Formula	Case	Functional	Remark	Isotropic ¹⁷⁷Hf hyperfine coupling a [MHz]	Axial ¹⁷⁷Hf hyperfine coupling b (A∥ = a + 2b) [MHz]
monoclinic hafnium oxide	complex formed by a missing oxygen atom and strontium incorporated on the hafnium sublattice (v_{O}–Sr_{Hf}), charge -1, spin 1/2, on the O site with 3 Hf at a mean 2.08 Å, about C1 symmetry, nucleus: Hf with 6 O at 2.05 to 2.18 Å, with the most spin	PBEsol on HSE06 geometries	hardly checked against measurements for such a metal; the orbital term is left out, and may be large; the isotropic part lacks core polarization	226	14.2